Simulation summary

Crystal, System, Method, Remark, Log10 of the uptake rate on Cu(111) over that on SiO2 (150 °C), Log10 of the uptake rate on Cu(111) over that on SiO2 (250 °C), Log10 of the uptake rate on Cu(111) over that on SiO2 (350 °C)
bare Cu(111) versus amorphous SiO2 with 4.1 OH per nm², "initial uptake of bis(cyclopentadienyl)cobalt after the inhibitor aniline (100 Pa; a layer with a one-molecule gap in each cell wherever it stays), precursor at 10 Pa", transition-state theory on r2SCAN+rVV10 (no better than guessing on published processes), "this method missed its lab check on sticking probabilities; first steps on ideal surfaces, not a film's selectivity; one patch of a glass that a learned potential made; the slab has a lower form; this approach missed its lab check on selectivity; uptake on Cu(111) is rough", -26.6, -21.9, 1.2